Calculated properties

DFT (PBE) run on L12 Ag3In, Ge_In, sublattice concentration 1/8 (remark: doubtful) finished: density of states within about 0.4 eV of the Fermi level = 0.342 states/eV per atom
DFT (LDA) run on CoB (#62), (001) face, 3.9 Å slab finished: surface energy = 3.72 J/m²
hybrid DFT (HSE06) run on β-NaS (#194), +1% biaxial strain in the (0001) plane finished: calculated widest gap near the Fermi level = 2.500 eV, calculated gap between filled and empty levels = 2.500 eV
AM05 run on TiNbCN (#123), neutral V_Nb, 32-atom cell, μ_i = μ_i(pure element) (remark: doubtful: it includes the strain energy of another functional's geometry) finished: formation energy = 5.00 eV
EAM (force field) run on ZrTi2 (#191), (10-10) face, 12.1 Å slab finished: surface energy = 1.42 J/m²
DFT (PBE) run on fluorite-type CoSi2 (Fm-3m), (111) surface, 18.6 Å film finished: mean distance to the nearest neighbour = 2.317 Å, distance between the film's outermost nuclei = 16.87 Å, shortest distance between two atoms = 2.293 Å
MACE-MPA-0 (machine-learned potential) run on Ba2SrCa15 (#12) finished: bulk modulus = 16 GPa
DFT (LDA) run on In2Ga3AsN4 (#1), Sn_Ga (site 1 of 3), sublattice concentration 1/9 (remark: doubtful: it includes the strain energy of another functional's geometry) finished: substitution energy = 1.72 eV
DFT (LDA) run on ordered Ge0.5Si0.5O2 (#113), B_Ge, sublattice concentration 1/4 finished: lattice constant a = 4.291 Å, lattice constant c = 5.460 Å, mean distance from the doped site to its 6 nearest neighbours = 1.936 Å, change in volume per atom = -0.700 %
PET-OMAD-S (machine-learned potential) run on ordered Sc0.5In0.5N (#166), (10-10) face, 5.6 Å slab finished: surface energy = 2.55 J/m²
DFT (PBE) run on BaCuSbF (#129), (100) face, 4.5 Å slab finished: mean distance to the nearest neighbour = 2.567 Å, distance between the film's outermost nuclei = 3.463 Å, shortest distance between two atoms = 2.562 Å
DFT (r2SCAN) run on SnPt2Se6 (#148), neutral Sn_Se, 36-site supercell finished: density of states within about 0.4 eV of the Fermi level = 0.199 states/eV per atom
DFT (PBE) run on TiCrC2 (#166), (10-10) face, 5.1 Å slab (remark: doubtful) finished: surface energy = 2.98 J/m²
DFT (LDA) run on infinite-layer SrFeO2 (P4/mmm), P substituting for O, 25% P finished: density of states within about 0.4 eV of the Fermi level = 0.690 states/eV per atom, spin polarisation near the Fermi level = -45.96 %, net spin moment of the cell = 5.502 μB, largest spin moment on one atom = 2.449 μB
DFT (PBEsol) run on Li16Nb2P8O (#148) finished: volume = 15.7 Å³ per atom
PET-OMAD-S+D3(BJ) (machine-learned potential) run on 3R-MoSSe finished: volume = 17.3 Å³ per atom